At the HSE06 on r2SCAN+rVV10 geometries level, Pca2₁ ZrO2 with 3.12% Mg on cation sites, compensated by vacancies on 1.56% of O sites ((111) film, equibiaxial strain -1%, one SQS realization (Zr31MgO63), lowest unconstrained path found for polarization switching in 32 f.u.) (remark: not checked against measurements) shows a switching barrier E_b of 26.3 meV per formula unit.